Simulation summary

crystal & symmetry & case & measured & theory & remark & E_vac − E_CBM [eV] \\
\hline
GeO2 & - & (001) slab, about 9 Å thick & - & DFT-HSE06 & - & 5.74 \\
wurtzite InN & No. 186 & (11-20) face, 3.5 Å film & InN (P63mc): electron affinity = 5.8 eV & DFT-PBEsol & - & 4.45 \\
In3P2Sb & No. 119 & (1 0 0) face, 4.3 Å film & - & PW91 & - & 3.68 \\
ordered Mg0.8Cd0.2Se & No. 160 & (11-20) face, 8.5 Å film & - & AM05 & - & 3.53 \\
wurtzite ZnSe & No. 186 & (10-10) face, 7.0 Å film & ZnSe (F-43m): electron affinity = 4.09 eV (300 K) & DFT-PBEsol & - & 3.99 \\
PbSnI2Br2 & - & 2D sheet & - & rSCAN & - & 4.14 \\
ZnGeCl6 & No. 5 & 2D sheet, 1 layer & - & rev-vdW-DF2 & - & 5.43 \\
Si3GeSn2 & No. 44 & (1 0 0) face, 8.2 Å film, hydrogen-capped & - & DFT (LDA) & - & 3.72 \\
K3AuGe4 & No. 59 & (1 0 0) face, 13.1 Å film & - & DFT-PBEsol & - & 2.49 \\
V2MoO8 & - & Hf substituting for V (site 2 of 2) in a sheet, 1 in 6 & - & DFT-PBE & doubtful & 7.97 \\
SnGe & F-43m & (110) surface, 6.6 Å film, hydrogen-capped & - & DFT-PBE & - & 3.81 \\
Zn3Si2GeN6 & No. 157 & (10-10) face, 14.0 Å film & - & DFT (LDA) & - & 4.86 \\
zinc-blende InSb & F-43m & (110) surface, 4.7 Å film & electron affinity = 4.59 eV (single crystal, (110) face, photoelectric threshold minus gap) & BLYP & - & 3.58 \\
Cs2SnI6 & Fm-3m & (111) surface, 13.9 Å film & - & DFT-PBE & - & 5.22 \\
GaInAlN3 & No. 12 & (1 0 0) face, 15.0 Å film & - & DFT-r2SCAN & - & 6.50 \\
orthorhombic perovskite SrZrO3 & No. 62 & (1 0 0) face, 5.8 Å film & - & optB88-vdW & - & 1.40 \\
NaHFCl & R3m & (11-20) surface, 4.1 Å film & - & PBE0@PBE & - & 1.54 \\
GeSi2C2Sn & No. 156 & (11-20) face, 3.5 Å film & - & DFT-PBEsol & - & 4.18 \\
HfSiC2 & P3m1 & (11-20) surface, 6.6 Å film & - & DFT-PBEsol & - & 2.99 \\
HfSe2 & - & 2D sheet & - & DFT-r2SCAN & - & 5.48 \\
Cd3ZnS2Se2 & No. 8 & (0 1 0) face, 10.4 Å film & - & HSE06@PBE & - & 4.15 \\
GaS & No. 166 & 2D sheet, 3 layers & - & PBEsol+D3 & - & 3.87 \\
AlB5N6 & No. 8 & 2D sheet, 2 layers & - & HSE06@PBE & doubtful & 2.31 \\
CdZn2Se3 & No. 156 & (11-20) face, 4.0 Å film & - & HSE06@PBE & - & 3.18 \\